Calculations on ZrCo2Ni4 (I4/mmm) with r2SCAN yield a colour CIELAB (L*) of 83, a colour CIELAB (a*) of 0.00, a colour CIELAB (b*) of 0.00 and a colour CIELAB (C*) of 0.00.
With r2SCAN, we obtain for magnesium platinum boride (MgPt3B) (R-3m) a colour CIELAB (L*) of 79, a colour CIELAB (a*) of 1, a colour CIELAB (b*) of -1 and a colour CIELAB (C*) of 1.
With r2SCAN, we obtain for CaCu3In2 (Cmcm) a colour CIELAB (L*) of 86, a colour CIELAB (a*) of -2, a colour CIELAB (b*) of 2 and a colour CIELAB (C*) of 3.
Calculations on Ti8RhPd3 (P4/mmm) with r2SCAN yield a colour CIELAB (L*) of 83, a colour CIELAB (a*) of -1, a colour CIELAB (b*) of 5 and a colour CIELAB (C*) of 5.
With r2SCAN, we obtain for yttrium palladium aluminum germanide (YPdAl4Ge2) (R-3m) a colour CIELAB (L*) of 78, a colour CIELAB (a*) of -2, a colour CIELAB (b*) of 0.00 and a colour CIELAB (C*) of 2.
With r2SCAN, we obtain for intermetallic Mg6IrZn (I4/mmm) a colour CIELAB (L*) of 87, a colour CIELAB (a*) of 1, a colour CIELAB (b*) of 1 and a colour CIELAB (C*) of 1.
Calculations on intermetallic BaIn11Ga (C2/m) with r2SCAN yield a colour CIELAB (L*) of 93, a colour CIELAB (a*) of 0.00, a colour CIELAB (b*) of 0.00 and a colour CIELAB (C*) of 0.00.
Calculations on intermetallic V6MoAl (Amm2) with r2SCAN yield a colour CIELAB (L*) of 79, a colour CIELAB (a*) of 4, a colour CIELAB (b*) of 0.00 and a colour CIELAB (C*) of 4.
With r2SCAN, we obtain for intermetallic FeRhIrZn (F-43m) a colour CIELAB (L*) of 82, a colour CIELAB (a*) of 0.00, a colour CIELAB (b*) of -2 and a colour CIELAB (C*) of 2.
With r2SCAN, we obtain for Zr8Co2Zn (C2/m) a colour CIELAB (L*) of 79, a colour CIELAB (a*) of 1, a colour CIELAB (b*) of 0.00 and a colour CIELAB (C*) of 1.
With r2SCAN, we obtain for intermetallic TaVAl2 (I4/mmm) a colour CIELAB (L*) of 78, a colour CIELAB (a*) of 4, a colour CIELAB (b*) of 4 and a colour CIELAB (C*) of 6.
Calculations on bismuth titanium selenide (BiTi2Se6) (C2/m) with r2SCAN+rVV10 yield a colour CIELAB (L*) of 67, a colour CIELAB (a*) of 0.00, a colour CIELAB (b*) of 6 and a colour CIELAB (C*) of 6.